| Compound | Symmetry | System | Method | Remark | Formation energy [eV] |
|---|---|---|---|---|---|
| Cu2MnZrS4 | Fmm2 | neutral H interstitial, 32-atom cell, from the pure elements | HSE06 | doubtful: it includes the strain energy of another functional's geometry | 1.14 |